AsSe<sub>2</sub>S<sub>3</sub>F (P1)
functional: HSE06+D3(BJ)
remark: doubtful: it relaxed to a cell whose proportions differ from the given one's by over 8%
bulk modulus K: 15 GPa

Ga<sub>3</sub>In<sub>2</sub>N<sub>4</sub>Sb (Cm)
functional: DFT-r2SCAN
N(E) within ~0.2 eV of E<sub>F</sub>: 0.090 states/eV per atom